When hafnium-site copper in ordered Hf₀.₅Zr₀.₅O₂ [Pc, No. 7] (polar orthorhombic phase, Hf and Zr in alternate (001) planes, charge +1, spin 2, about C1 symmetry, nucleus: Cu with 6 O at 1.94 to 2.22 Å, part of the defect and with the most spin) is calculated with HSE06 (remark: transition-metal guests' couplings missed their lab check; this charge is never the stable one; a lower, rearranged state exists; much of the isotropic part may be the PAW potential's error; the orbital term is left out, and may be large), the principal ⁶³Cu hyperfine value (smallest in size) is -150 MHz, the principal ⁶³Cu hyperfine value (middle in size) is -173 MHz, the principal ⁶³Cu hyperfine value (largest in size) is -186 MHz and the core-polarization part of the isotropic ⁶³Cu hyperfine coupling is -78.1 MHz.

We ran transition-state theory on HSE06-D3(BJ)//r2SCAN+rVV10 on the reaction Si-H* + GaMe3 → Si-GaMe2* + CH4 (ligand exchange on a hydrogen-ended surface) on Si0.5Ge0.5(100)-(2×1), with one H on each dimer atom (1.22 nm² cell) (remark: not checked against measurements; one random arrangement of the alloy) and found that its log10 of the rate of crossing the barrier in s⁻¹ (from the gas at 1 Torr, per free site, 100 °C) is -7.4, its log10 of the rate of crossing the barrier in s⁻¹ (from the gas at 1 Torr, per free site, 200 °C) is -5.8, its log10 of the rate of crossing the barrier in s⁻¹ (from the gas at 1 Torr, per free site, 300 °C) is -4.8, its log10 of the rate of crossing the barrier in s⁻¹ (from the gas at 1 Torr, per free site, 400 °C) is -4.0, its log10 of the rate constant of crossing the barrier in s⁻¹ (from the adsorbed state, 100 °C) is -2.4 and its log10 of the rate constant of crossing the barrier in s⁻¹ (from the adsorbed state, 200 °C) is 0.7.

We ran r2SCAN+rVV10 on the etch step (*Si)3Si• + Br2(g) → (*Si)3SiBr + Br(g) (the dangling bond taking Br from Br2) on H-Si(111) surface with each top Si atom singly terminated (periodic slab with a lateral area of 1.15 nm²) (remark: this method missed its lab check on barriers; a lower path may exist; no saddle was found; semilocal DFT tends to lower or remove radicals' barriers) and found that its activation barrier (from the start of the path) is 0.00 eV and its overall barrier (largest rise from any state to a later one, desorption included) is 0.46 eV.

We ran ωB97M-V//ωB97X-D3(BJ) on the reactant adduct in the vapor-phase ligand-exchange step MoO₂Cl₂ + AlI₃ → MoO₂ClI + AlClI₂ (in the singlet electronic state) (remark: not checked against measurements) and found that its enthalpy at 298 K relative to the separated reactants is -74.0 kJ/mol.

When the gas-phase dissociation NHSiMe3 → SiMe3 + NH (parent molecule: trimethylsilylaminyl radical) is calculated with B2GP-PLYP-D3(BJ)//ωB97X-D3(BJ) (remark: not checked against measurements), the bond dissociation energy at 0 K is 3.86 eV.

We ran LAK on r2SCAN geometries on a Zn atom (bonded to 3 O and 1 H; to 4 O without the defect; 1.91 Å from the defect) at an O vacancy holding two H (charge 0; as two H on metals; the missing O was bonded to 2 Ga and 1 Zn; nearest metals Ga at 1.9 Å, Zn at 2.1 Å, Ga at 2.2 Å, In at 3.4 Å and Ga at 3.7 Å) in reduced-density amorphous InGaZnO₄ (ρ = 5.24 g cm⁻³) (remark: such values missed their lab check; a learned potential made the glass) and found that its quadrupole coupling C_Q of ⁶⁷Zn is 34.7 MHz.

When gaseous WSCl2 (name: dichlorosulfidotungsten) is calculated with binary-encounter-Bethe (BEB) theory on Hartree-Fock orbitals with an ωB97M-V threshold (remark: not checked against measurements; Hartree-Fock's electronic state may differ from DFT's; a ground state's spin is unsure), the electron-impact ionization rate coefficient (Maxwellian electrons, kT = 2 eV) is 3.2e-16 m³/s, the electron-impact ionization rate coefficient (Maxwellian electrons, kT = 3 eV) is 2.8e-15 m³/s, the electron-impact ionization rate coefficient (Maxwellian electrons, kT = 5 eV) is 1.9e-14 m³/s and the electron-impact ionization rate coefficient (Maxwellian electrons, kT = 10 eV) is 9.9e-14 m³/s.

When the reaction O-SiMe3* + ZnEt2 → O-ZnEt* + SiMe3Et (inhibitor's displacement; following O-H* + SiMe3(NMe2) → O-SiMe3* + HNMe2; the grafted Si is bonded to one O of the surface) on OH-terminated α-Al₂O₃(0001) with a bridging-OH coverage of 15.3 per nm² (1.37 nm² slab cell) is calculated with r2SCAN+rVV10, the length of the new Zn-O bond in the product is 1.86 Å.